[HSE06 on r2SCAN geometries] InGaZnO4 (amorphous), Ga atom (bonded to 4 O; 3.98 Å from the defect) at an O vacancy holding one H (charge +1; as H on metal; the missing O was bonded to 2 In and 1 Ga; nearest metals Ga at 1.9 Å, In at 2.1 Å, In at 2.7 Å, In at 3.5 Å and In at 3.6 Å) (remark: such values missed their lab check; a learned potential made the glass): ⁷¹Ga quadrupolar coupling constant C_Q = -12.0 MHz
[LAK on r2SCAN geometries] amorphous oxide with a metal composition of In:Ga:Zn = 10:1:1, Ga atom (bonded to 4 O at 1.79 to 1.87 Å), quenched, defect-free, sample ID 2 (remark: such values missed their lab check; a learned potential made the glass): ⁷¹Ga quadrupolar coupling constant C_Q = -14.8 MHz
[r2SCAN] amorphous In-Ga-Zn oxide (In:Ga:Zn = 4:2:3), Ga atom (bonded to 4 O and 1 H; to 4 O without the defect; 2.15 Å from the defect) at interstitial H (charge -1; as H on metal; nearest metals In at 1.8 Å, In at 2.0 Å, Ga at 2.1 Å, In at 2.6 Å and In at 3.5 Å) (remark: such values missed their lab check; a learned potential made the glass; usually not the lowest form at this charge): ⁷¹Ga quadrupolar coupling constant C_Q = -7.0 MHz, electric field gradient asymmetry parameter = 0.68
[HSE06 on r2SCAN geometries] Ga2O3 (amorphous), Ga atom (bonded to 4 O at 1.85 to 1.89 Å) (the higher in coupling of 2 such), quenched, defect-free, sample ID 1 (remark: such values missed their lab check; a learned potential made the glass; the sign means little, as η is near 1): ⁷¹Ga quadrupolar coupling constant C_Q = 10.9 MHz
[LAK on r2SCAN geometries] amorphous oxide with a metal composition of In:Ga:Zn = 1:2:1, Ga atom (bonded to 5 O; 2.93 Å from the defect) at interstitial H (charge -1; as a hydroxyl; nearest metals Ga at 2.5 Å, Ga at 2.6 Å, Ga at 2.6 Å, Ga at 2.6 Å and In at 2.6 Å) (remark: such values missed their lab check; a learned potential made the glass; metals trap two of the electrons, and in HSE06 such forms are almost never as stable as charge +1): ⁷¹Ga quadrupolar coupling constant C_Q = -10.3 MHz
[LAK on r2SCAN geometries] amorphous oxide with a metal composition of In:Ga:Zn = 1:4:1, Ga atom (bonded to 4 O and 1 H; to 4 O without the defect; 1.79 Å from the defect) at interstitial H (charge -1; as H on metal; nearest metals Zn at 1.6 Å, Ga at 1.8 Å, Ga at 2.7 Å, Ga at 3.4 Å and Ga at 3.4 Å) (remark: such values missed their lab check; a learned potential made the glass; usually not the lowest form at this charge): ⁷¹Ga quadrupolar coupling constant C_Q = 9.8 MHz
[LAK on r2SCAN geometries] amorphous In-Ga oxide (In:Ga = 1:2), Ga atom (bonded to 5 O; 3.96 Å from the defect) at an O vacancy (charge 0; the missing O was bonded to 1 In and 3 Ga; nearest metals In at 1.8 Å, Ga at 1.9 Å, Ga at 2.3 Å, Ga at 2.3 Å and Ga at 3.2 Å) (remark: such values missed their lab check; a learned potential made the glass): ⁷¹Ga quadrupolar coupling constant C_Q = -17.2 MHz
[HSE06 on r2SCAN geometries] amorphous oxide with a metal composition of In:Ga:Zn = 1:3:2, Ga atom (neighbours O at 1.89, 1.90, 1.98 and 2.08 Å; H at 1.83 Å; nearest metal Zn at 2.87 Å; 1.76 Å from the defect) at an O vacancy holding one H (charge -1; as H on metal; the missing O was bonded to 2 In and 1 Ga; nearest metals Ga at 1.8 Å, In at 1.8 Å, In at 2.0 Å, Ga at 3.2 Å and Ga at 3.2 Å) (remark: such values missed their lab check; a learned potential made the glass; it may ionize in a larger cell; metals trap two of the electrons, and in HSE06 such forms are almost never as stable as charge +1): ⁷¹Ga quadrupolar coupling constant C_Q = -13.2 MHz, electric field gradient asymmetry parameter = 0.74